crystal	case	theory	remark	core-level Zn 2p binding-energy shift (relative to its element's mean in the defect-free film) [eV]
non-crystalline Ga-Zn oxide of metal composition Ga:Zn = 1:5	Zn atom (with a share of the trapped electrons; neighbours O at 1.99, 2.00 and 2.17 Å; nearest metal Ga at 2.44 Å; 1.78 Å from the defect) at an O vacancy holding one H (charge -1; as H on metal; the missing O was bonded to 1 Ga and 3 Zn; nearest metals Ga at 1.6 Å, Zn at 1.8 Å, Zn at 2.1 Å, Zn at 2.7 Å and Ga at 3.2 Å)	HSE06 ΔSCF on r2SCAN geometries	not checked against measurements; a learned potential made the glass; metals trap two of the electrons, and in HSE06 such forms are almost never as stable as charge +1; without the cell's charged background, about 0.2 eV higher per unit of positive charge	-0.02